Simulation summary

orthorhombic Al2Ga2N2PSb (Amm2) | LDA (remark: doubtful: it includes the strain energy of another functional's geometry) | mixing enthalpy with respect to Amm2 Ga4N2PSb and Amm2 Al4N2PSb: 4.103 meV atom⁻¹